Pt3Sn2 (Cmcm), neutral H interstitial, 30-atom cell, Pt-rich by PET-OMAD-S (machine-learned potential) → energy of formation 0.34 eV
hexagonal TbPt2In (P63/mmc, no. 194) by GGA-PBEsol → theoretical energy gap 0.00 eV
monoclinic Sc6As5Te (C2/m, no. 12), point defect Te_Sc (q = 0) (site 2 of 2), 36 atoms per supercell by MS1 → electronic density of states near the Fermi level (within about 0.4 eV) 0.279 states/eV per atom
Pd3Ag4 (Immm), (010) surface, 5.9 Å film by HSE (remark: doubtful: it includes the strain energy of another functional's geometry) → specific surface energy 1.16 J/m²
cubic VInF3 (Pm-3m, no. 221), point defect Mo_V, 1 of 6 replaced by r2SCAN0 (remark: doubtful) → theoretical width of the largest electronic gap close to EF 2.821 eV, total spin magnetic moment of the cell 0.250 μB, largest local spin magnetic moment μ_spin 2.474 μB
beta-RbCrCl3 (C2/m), (100) surface, 6.0 Å film by HSE (remark: not the ground state) → net magnetization 0.80 μB/atom
Rb2CdSbH (P21/m), (010) surface, 9.4 Å film by HISS+SOC → IP 3.25 eV
hexagonal CaNi2 (P63/mmc, no. 194), (10-10) slab, film thickness 4.3 Å by HSE → net magnetization 0.44 μB/atom
trigonal NaLiCuF6 (P312, no. 149), (11-20) slab, film thickness 10.1 Å by HSE03 → largest local spin magnetic moment μ_spin 1.241 μB
monoclinic SrPb2O2Cl2 (C2/m, no. 12), point defect Li_i (q = 0), 28-atom supercell, elemental reference states by r2SCAN+rVV10 → energy of formation -0.30 eV
orthorhombic Ba6Au3AsP2 (Immm, no. 71) by SOGGA11 → atomic volume 31.7 A^3/atom
tetragonal V14MoIr (P4/mmm, no. 123), point defect Vac_V (q = 0) (site 2 of 5), 32 atoms per supercell by GGA-PBEsol → electronic density of states near the Fermi level (within about 0.4 eV) 1.239 states/eV per atom